The (P_{N} + N_{i}) complex in hexagonal GaN (charge 0, Cs symmetry, local vibrational mode: the 2nd highest of 4) was studied in DFT (r2SCAN), where its harmonic wavenumber shift Δν for ¹⁵N-for-¹⁴N substitution at the defect's nitrogen atom equals -13.5 cm⁻¹.